Compound	Space group	Case	Functional	Remark	Result	observed
C14H16Cl2N2O6	P-1	+2.4% biaxial strain in the (100) plane, other dimensions held	HSE06+D3(BJ)	-	calculated energy band gap 2.49 eV	-
Ag1 Cu2 Sb1 Te4	I-42m	-	SevenNet-l3i5 (machine-learned potential)	-	lowest optical-branch frequency at the BZ center (negative for an imaginary mode) 29.21 cm⁻¹	-
C2 Mn6 O1	P42/mnm	-	DFT (PBEsol)	-	density of states within about 0.4 eV of the Fermi energy 0.908 states/eV per atom; spin polarisation near the Fermi level 3.77 %; maximum spin magnetic moment on a single atom 1.992 μB	-
rocksalt indium monophosphide	-	-	HSE06 hybrid DFT	-	incompressibility 87 GPa	bulk modulus 130 GPa (6-coordinate, high-pressure phase)
C6H2F4O2	P21/c	+2% biaxial strain in the (010) plane	HSE06+D3(BJ)	-	calculated energy band gap 4.33 eV	-
Cu1 P1 Se2 Y2	I-4m2	-	SevenNet-0 (machine-learned potential)	doubtful: the cell is unstable against strain in DFT	incompressibility 53 GPa	-
Fe2 Sb3	R-3c	-0.75% biaxial strain in the (0001) plane	DFT (PBEsol)	-	magnetic moment per atom 0.18 μ_B/atom	-
Ge1 Hg1 Li2 S2 Se2	Fmm2	-	DFT (PBEsol)	doubtful	ε∞ (isotropic average) 6.789; isotropically averaged refractive index n(λ → ∞) 2.606	-
Cu1 Fe2 Mo1 Pt4	P4/mmm	+0.75% biaxial strain in the (001) plane	CHGNet 0.3.0 (machine-learned potential)	-	mean atomic volume 14.4 Å^3/atom	-
C3 Sc4	I-43d	-0.8% biaxial strain in the (110) plane	r2SCAN meta-GGA	-	mean atomic volume 13.3 Å^3/atom	-
In1 O6 Sc3	R3	-	HSE06 hybrid DFT	-	calculated energy band gap 5.62 eV	-
Ba2 Bi1 Li2 Sb1	Imma	+2% biaxial strain in the (001) plane, other dimensions held	r2SCAN meta-GGA	-	calculated direct band gap 0.684 eV	-
C10H12N4O5S	P1	-	r²SCAN+D3(BJ)	doubtful	electron band mass 8.58 mₑ	-
silicon(IV) oxide	P21/c	-	r2SCAN meta-GGA	-	electron band mass 0.49 mₑ	SiO2 (amorphous): electron mass 0.5 m_e (film, tunnelling effective mass, thermally grown thin oxide, Fowler-Nordheim tunnelling)
Cs2 Ni1 Pd1 Se4 Tl2	Pmm2	-	CAM-B3LYP	-	calculated direct band gap 3.785 eV	-
Ni2 Ru1 Sc4 Zn1	R-3m	-	r²SCAN-L	doubtful: it includes the strain energy of another functional's geometry	ΔHf -0.50 eV per atom	-